Simulation summary

According to TPSS, thiourea phase I (CH₄N₂S) has a calculated E_g of 3.6 eV.